HSE12s gives the (110) surface of Hg2SeTe (space group Pmn21) (12.0 Å film) a computed direct gap Eg,dir of 1.779 eV.
r²SCAN+SOC gives the Bi_Ti defect in Al1 C1 Ti3 (space group R3̄m) (sublattice concentration 1/21) (remark: doubtful: it includes the strain energy of another functional's geometry) a ΔE_sub of 5.5 eV.
r2SCAN gives Ba2 Ge2 Mg6 Si1 (space group Amm2) a density of states N(E) averaged over approximately EF ± 0.4 eV of 0.352 states/eV per atom and an enthalpy of mixing ΔH_mix from the P6̄2m end members Ba₂Mg₆Ge₃ and Ba₂Mg₆Si₃ of -0.058 meV per atom.
LDA predicts that a two-dimensional crystal of Se6 Sn2 Zr1 has a valence band maximum below the vacuum level of 6.3 eV.
HSE06 gives a neutral Sc vacancy in MgScCo4B4 (space group P4/mmm) (40-atom cell, from the pure elements) (remark: doubtful: it includes the strain energy of another functional's geometry) a formation energy E_f of 4.7 eV.
PBEsol gives Mg6 S2 Se1 Te3 (space group P31m) (remark: doubtful) a directional harmonic mean hole mass ⟨1/mh*⟩⁻¹ of 0.464 m₀.
optB86b-vdW predicts that a sheet of FeCuO (space group P4/nmm) (1 layer) (remark: not the ground state) has an electron work function of 4.9 eV.
PBEsol+DMFT gives the As_Al defect in Al1 V3 (space group Pm3̄n) (12.5% As doping) a largest persistent d-electron local moment in the paramagnet of 0.401 μ_B and a largest equal-time local magnetic moment of any d shell of 1.922 μ_B.
r2SCAN predicts that the neutral Te_Cd defect (site 2 of 4) in Cd4 Hg2 S3 Te3 (space group P1) (24 atoms/cell) has an average nearest-neighbor outward relaxation at the defect site of 0.189 Å and a maximum atomic displacement in the host lattice of 0.475 Å.
HISS predicts that the Ge3 Ni2 Zr2 (010) surface (space group Cmcm) (thickness t = 8.5 Å) has a density of states N(E) averaged over approximately EF ± 0.2 eV of 0.342 states/eV per atom.
SOGGA gives the Al1 N1 Si1 Ti1 (101̄0) surface (space group P6₃mc) (thickness t = 9.8 Å) (remark: doubtful: it includes the strain energy of another functional's geometry) a surface formation energy of 1.7 J/m2.
PBEsol gives the In2 N1 Ni6 (111) surface (space group Fm3̄m) (thickness t = 13.0 Å) a surface formation energy of 1.4 J/m2.
r2SCAN gives Ag2 Cd1 S2 Se2 Sn1 (space group P1) an average volume per atom of 26 Å³/atom.
PET-OMat-S (machine-learned potential) predicts that Ag1 Au1 La1 Pd1 (space group R3m) has a modulus of rigidity (Hill average) of 21.76 GPa, an E_VRH of 59.44 GPa, a second-order elastic constant C11 of 117.0 GPa, a second-order elastic constant C12 of 67.66 GPa, a second-order elastic constant C13 of 54.27 GPa and a second-order elastic constant C33 of 89.32 GPa.
HISS+SOC gives C5 Nb1 Si3 W1 (space group P3m1) a density of states N(E) averaged over approximately EF ± 0.4 eV of 0.214 states/eV per atom.
r²SCAN+SOC gives a neutral C interstitial in Hf4TiCN4 (space group I4/m) (30-atom cell, from the pure elements) (remark: doubtful: it includes the strain energy of another functional's geometry) a formation energy E_f of 3.9 eV.